Crystal & Symmetry & Case & Theory & Remark & DOS within ~0.4 eV of E$_F$ [states/eV per atom] \\
\hline
Ga$_3$BN$_2$As$_2$ & #1 & - & GGA-PBEsol & doubtful: it relaxed to a cell whose proportions differ from the given one's by over 8% & 0.077 \\
Ta$_2$CrRu & #225 & Au$_{\mathrm{Ru}}$ center, 1/8 substitution & rev-vdW-DF2 & - & 0.518 \\